DFT results

| Crystal | Case | Theory | Remark | Result |
|---|---|---|---|---|
| interstitial O in non-crystalline Ga-Zn oxide of metal ratio Ga:Zn = 1:2 | site hosting a peroxide anion at net defect charge 0, cation–O distances 1.86 Å (Ga) and 2.09 Å (Zn) for one atom, 1.91 and 2.12 Å (both Zn) for the other, electron chemical potential at the CBM, ½O₂ reference state | r2SCAN meta-GGA | a learned potential made the glass; not checked against measurements, and a related check on crystals missed; one site in one model | formation energy of the defect in the 0 charge state 1.02 eV; formation energy of the defect in the -2 charge state -1.33 eV |
| atomic N adsorbed on Ru(0001) precovered with 2.9 tmm per nm² | 1.02 nm² cell, tmm: trimethylenemethane | rev-vdW-DF2 | this method missed its lab check on clean surfaces | ΔEf [NH₃(g)/H₂(g) reference] -0.11 eV; change in E_ads with respect to the pristine surface (positive = less strongly bound) 0.26 eV |
| CHCHC adsorbed on Si/Ti-terminated Ti5Si3(0001) | - | r2SCAN+rVV10//rev-vdW-DF2 | the same calculation in rev-vdW-DF2 missed its lab check; run without spin, with rev-vdW-DF2's change with spin added; the program warned about an electronic state | ΔEf [CH₄(g)/H₂(g) reference] 2.37 eV |
| SiH3SiH2SiH2 adsorbed on Si-terminated CoSi2(111) precovered with 2.7 Me-amd per nm² | 1.49 nm² cell, Me-amd: N,N'-dimethylacetamidinate | rev-vdW-DF2 | this method missed its lab check on clean surfaces; the layer has a lower arrangement that the search missed | ΔEf [SiH₄(g)/H₂(g) reference] -0.89 eV |
| H at an interstitial site in amorphous In-Sn-Zn oxide (In:Sn:Zn = 4:1:1 at. ratio) | mean of 5 sites, hydroxyl O bonded to 2 In + 1 Zn, EF = E_CBM, relative to ½H₂ | HSE06 hybrid DFT | a learned potential made the glass; not checked against measurements | formation energy of the defect in the +1 charge state -1.17 eV |
| interstitial O in amorphous Ga-Zn oxide (Ga:Zn = 5:1) | at a site where it rests at charge 0 as a peroxide ion, with O bonded to Ga at 1.92 Å, Ga at 2.02 Å, and O bonded to Zn at 1.99 Å, Ga at 2.05 Å, Fermi level at the conduction band minimum, against ½O2 | DD-PBE0 | a learned potential made the glass; not checked against measurements, and a related check on crystals missed; a single hole may be bound too weakly; one site in one model | formation energy of the defect in the -1 charge state -0.83 eV |
| As vacancy near the interface of Al₂O₃ on cation-terminated In₀.₅Ga₀.₅As(001) | 7.9 Å into the In0.5Ga0.5As from interface 1, the upper cation-terminated (001) face of In0.5Ga0.5As against Al2O3, at a site bonded to 2 Ga + 2 In, Fermi level at the VBM of In0.5Ga0.5As, against grey As | HSE06 hybrid DFT | one site in one model; not converged with the cell's size; not checked against measurements | formation energy, charge state -1 3.63 eV |
| adsorbed CHC on Ir(100) | - | r2SCAN+rVV10//rev-vdW-DF2 | the same calculation in rev-vdW-DF2 missed its lab check | ΔEf [CH₄(g)/H₂(g) reference] 1.77 eV |